{"formula": "Ruddlesden-Popper Sr3Fe2O6", "xc": "r²SCAN+U", "site magnetic moment (max.) [μB]": 3.73, "saturation magnetisation μ_0M_s [T]": 0.00, "E(lowest non-FM order) − E(FM) [meV per magnetic atom]": -203}
{"formula": "Re3Al2B", "sg": "P4132, #213", "xc": "r²SCAN", "average volume per atom [Å^3/atom]": 13.1}